DFT results

bixbyite In2O3 (Ia-3), vacancy of O, charge +1, spin 1/2, about C1 symmetry, nucleus: In with 5 O at 2.08 to 2.19 Å, with the most spin / DD-PBE0 on HSE06 geometries (remark: probably depends on the cell's size; the isotropic part lacks core polarization) / A_iso(¹¹⁵In) 806 MHz / axial component of the ¹¹⁵In hyperfine tensor, (A∥ − a_iso)/2 16.9 MHz